Simulation summary

PbZrTiSe₆ (R3); vdW-DF3-opt2; density of states within about 0.2 eV of the Fermi energy: 0.755 states/eV per atom
Ga₄Sb₃P (P-43m), -1.5% [111] uniaxial strain; AM05+SOC; density of states within about 0.2 eV of the Fermi energy: 0.031 states/eV per atom
YPt3P (P4mm), -2% biaxial strain in the (001) plane; PBEsol; density of states within about 0.2 eV of the Fermi energy: 0.393 states/eV per atom; energy difference ΔE with respect to the unstrained lattice: 13.55 meV atom⁻¹; mean in-plane stress σ∥ (positive = tensile): -6.621 GPa
Al₃RhIr₂ (Cmmm); OFR2; density of states within about 0.2 eV of the Fermi energy: 0.326 states/eV per atom
A15 InNb₃, biaxial ε∥ = +1%, (110) plane; r²SCAN+SOC; density of states within about 0.2 eV of the Fermi energy: 1.380 states/eV per atom; energy difference ΔE with respect to the unstrained lattice: -0.289 meV atom⁻¹; mean in-plane stress σ∥ (positive = tensile): 0.142 GPa
AlMoW₂ (P4₂/mmc); r2SCAN; density of states within about 0.2 eV of the Fermi energy: 0.407 states/eV per atom
In2GaB6 (R-3m); LDA; density of states within about 0.2 eV of the Fermi energy: 0.252 states/eV per atom
Pd₅RuGeSi₂ (Amm2); SOGGA11; density of states within about 0.2 eV of the Fermi energy: 0.482 states/eV per atom
Ti₂N (R-3m); r2SCAN; density of states within about 0.2 eV of the Fermi energy: 0.805 states/eV per atom; average Fermi velocity: 3.091 10⁵ m/s
Ni₄ZrHfB₄ (Cmmm); PBEsol; density of states within about 0.2 eV of the Fermi energy: 0.538 states/eV per atom
Hg₃La₂Ba (P4/mmm), lattice parameters set to CaLa₂Hg₃ values; r²SCAN+D3(BJ); density of states within about 0.2 eV of the Fermi energy: 0.919 states/eV per atom
Ga₂ZnZr (P4/mmm), P = 1.5 GPa; MS-PBEl; density of states within about 0.2 eV of the Fermi energy: 0.238 states/eV per atom; average Fermi velocity: 9.286 10⁵ m/s
Pt₂TiS₃Se₃ (P3m1), biaxial ε∥ = -4.5%, (0001) plane; r²SCAN+D3(BJ); density of states within about 0.2 eV of the Fermi energy: 0.085 states/eV per atom; energy difference ΔE with respect to the unstrained lattice: 47.90 meV atom⁻¹; mean in-plane stress σ∥ (positive = tensile): -8.403 GPa
InYO2 (P63/mmc); rev-vdW-DF2; density of states within about 0.2 eV of the Fermi energy: 0.206 states/eV per atom
In3Ga2Bi5 (R3m); r²SCAN+SOC; density of states within about 0.2 eV of the Fermi energy: 0.109 states/eV per atom
SnMgTe (F-43m), lattice parameters set to MgPtTe values; PBEsol; density of states within about 0.2 eV of the Fermi energy: 0.468 states/eV per atom; average Fermi velocity: 8.071 10⁵ m/s; directionally averaged bare plasma frequency: 6.797 eV; directionally averaged resistivity–mean free path product: 10.36 10⁻¹⁶ Ω m²
WNi2Al (P4/mmm); r²SCAN+rVV10; density of states within about 0.2 eV of the Fermi energy: 0.865 states/eV per atom; average Fermi velocity: 3.616 10⁵ m/s; directionally averaged bare plasma frequency: 5.964 eV; free-carrier plasma energy in the ab plane: 6.438 eV; intraband plasma energy for polarisation parallel to the c axis: 4.880 eV; directionally averaged resistivity–mean free path product: 6.621 10⁻¹⁶ Ω m²
Ga₂Cu₂ScY (P-3m1), P = 6 GPa; HSEsol; density of states within about 0.2 eV of the Fermi energy: 0.308 states/eV per atom
SnFe₂Ge (Fm-3m), lattice parameters set to Fe₂AlGe values; PBEsol+SOC; density of states within about 0.2 eV of the Fermi energy: 0.578 states/eV per atom; largest single-site spin moment (m_max): 0.000 μB
LaRu2Sb2 (I4/mmm); HSEsol; density of states within about 0.2 eV of the Fermi energy: 0.319 states/eV per atom
NbIrCo (P63/mmc); LDA; density of states within about 0.2 eV of the Fermi energy: 0.776 states/eV per atom
V₂TiSi₂C₅ (P3m1), lattice parameters set to TiNb₂Si₂C₅ values; PBEsol; density of states within about 0.2 eV of the Fermi energy: 0.535 states/eV per atom
AlY (Cmcm); SCAN+rVV10; density of states within about 0.2 eV of the Fermi energy: 0.943 states/eV per atom; average Fermi velocity: 3.219 10⁵ m/s
MoVSi (Ima2), lattice parameters set to TiMoSi values; TPSS; density of states within about 0.2 eV of the Fermi energy: 1.019 states/eV per atom
Gd₂Cu₂GeSn (P-6m2); PBEsol; density of states within about 0.2 eV of the Fermi energy: 0.309 states/eV per atom; spin polarization around the Fermi energy: 32.95 %; Voigt–Reuss–Hill shear modulus: 51.33 GPa; Young's modulus (Voigt–Reuss–Hill average): 128.1 GPa; C11: 183.9 GPa; C12: 66.80 GPa
CuPdSrGe₂ (I-4m2); r2SCAN; density of states within about 0.2 eV of the Fermi energy: 0.452 states/eV per atom
Sn₂Se (Cmcm), P = 2 GPa; LAK; density of states within about 0.2 eV of the Fermi energy: 0.030 states/eV per atom
AgAu₄ (I4/mmm); WC; density of states within about 0.2 eV of the Fermi energy: 0.311 states/eV per atom
PtRu₃Gd₂ (R-3m); PBEsol+U+SOC; density of states within about 0.2 eV of the Fermi energy: 0.758 states/eV per atom; largest single-site spin moment (m_max): 6.893 μB; largest magnitude of the atomic orbital moment μL: 0.019 μB
Ga₂InAgBa (Imm2); HSE06; density of states within about 0.2 eV of the Fermi energy: 0.348 states/eV per atom
TiBC (P6₃/mmc), lattice parameters set to ScBC values; HSE06; density of states within about 0.2 eV of the Fermi energy: 0.451 states/eV per atom
NiLaO₄ (P-1), -1% [001] uniaxial strain; PBEsol+SOC; density of states within about 0.2 eV of the Fermi energy: 0.521 states/eV per atom; largest single-site spin moment (m_max): 0.505 μB; largest magnitude of the atomic orbital moment μL: 0.072 μB